Calculated properties

With PBE0-D3(BJ)//ωB97X-D3(BJ), we obtain for the gas-phase dissociative ionization e⁻ + InMe(NCO) → InMe⁺ + NCO + 2 e⁻ (remark: not checked against measurements) a thermodynamic threshold energy at 0 K of 9.94 eV. Calculations on the gas-phase dissociative electron attachment e⁻ + SrH → Sr + H⁻ with CCSD(T)//ωB97X-D3(BJ) (remark: not checked against measurements) yield a thermodynamic threshold energy at 0 K of 0.90 eV. Calculations on the gas-phase dissociative electron attachment e⁻ + CF3C≡CH → CF2CCH⁻ + F (parent molecule: 3,3,3-trifluoropropyne) with B2GP-PLYP-D3(BJ)//ωB97X-D3(BJ) (remark: not checked against measurements) yield a thermodynamic threshold energy at 0 K of 3.83 eV. Calculations on electron ionization of gaseous Fe(CO)3(OH2) with neutral loss of Fe(CO)3 to leave H2O⁺ and 2 free electrons with PBE0-D3(BJ)//ωB97X-D3(BJ) (remark: not checked against measurements) yield a thermodynamic threshold energy at 0 K of 13.16 eV.